Simulation summary

We ran PET-OMAD-S (machine-learned potential) on In4AlBAs6 [P3m1, #156] (remark: without LO-TO splitting) and found that its top optical phonon is 576 cm-1.
When B3NP2 [P3m1] is calculated with PET-MAD-S 1.6 (machine-learned potential) (remark: without LO-TO splitting), the top optical phonon is 1018 cm-1.
We ran GGA-PBEsol on titanium orthosilicate (TiSiO4) [Cmmm, #65] (-1.5% isotropic strain within the (010) plane) (remark: without LO-TO splitting) and found that its top optical phonon is 878 cm-1.
When ScAlN2 [P-6m2, #187] (in the InAlN2 lattice) is calculated with r2SCAN meta-GGA (remark: without LO-TO splitting), the top optical phonon is 633 cm-1.